Calculated properties

Formula & Case & Functional & Remark & E$_{slab}$+ads − E$_{slab}$ − E$_{ads}$,free [eV] \\
\hline
W(NtBu)2(NMe2)2 adsorbed on α-cristobalite SiO2(101) with 4.9 Si-CH3 per nm² & coverage 0.61 per nm², intact & rev-vdW-DF2//r²SCAN+rVV10 & not checked against measurements & -0.55 \\